DFT results

Mg1 Pd9 Zn2 (space group #123), Al on the Zn site, 1 out of 8 by r2SCAN -> near-Fermi-level density of states (DOS, window half-width ≈ 0.4 eV) 0.807 states/eV per atom
Hf1 Ir1 Mo1 Zr1 (space group #216) by PBEsol -> near-Fermi-level density of states (DOS, window half-width ≈ 0.4 eV) 0.804 states/eV per atom
Ba1 Ga4 Mg6 (space group #187), neutral Ga-site vacancy (8-fold site), 33-atom simulation cell by rev-vdW-DF2 -> near-Fermi-level density of states (DOS, window half-width ≈ 0.4 eV) 0.327 states/eV per atom
A15 Mo<sub>3</sub>Ge, In on the Ge site, 1 out of 8 by rev-vdW-DF2 (remark: doubtful: the average over energy may be far from the value at the Fermi level itself, and can even change the other way) -> near-Fermi-level density of states (DOS, window half-width ≈ 0.4 eV) 0.521 states/eV per atom
Ge5Si3C6 (space group P1), neutral Si-on-C antisite (site 4 of 6), 28-atom cell by LDA -> near-Fermi-level density of states (DOS, window half-width ≈ 0.4 eV) 0.102 states/eV per atom
Pd3 Se4 (space group #2), S on the Se site (5-fold site), 1 out of 20 by PBEsol -> near-Fermi-level density of states (DOS, window half-width ≈ 0.4 eV) 0.488 states/eV per atom
As5 Hf1 La4 (space group #79) by PBEsol -> near-Fermi-level density of states (DOS, window half-width ≈ 0.4 eV) 0.267 states/eV per atom
Zr6AlO (space group R-3) by r2SCAN -> near-Fermi-level density of states (DOS, window half-width ≈ 0.4 eV) 0.832 states/eV per atom
hexagonal WN (space group #187), Sr on the W site, 1 out of 18 by HSE06 -> near-Fermi-level density of states (DOS, window half-width ≈ 0.4 eV) 0.283 states/eV per atom
Mg2 Sc1 Zn9 (space group #12) by TM -> near-Fermi-level density of states (DOS, window half-width ≈ 0.4 eV) 0.340 states/eV per atom
Ag1 Pd1 Y2 (space group #225) by v2-sregTM -> near-Fermi-level density of states (DOS, window half-width ≈ 0.4 eV) 0.732 states/eV per atom
L12 Ni<sub>3</sub>Sn, neutral antisite Sn on the Ni sublattice, 32-atom simulation cell by LDA -> near-Fermi-level density of states (DOS, window half-width ≈ 0.4 eV) 0.569 states/eV per atom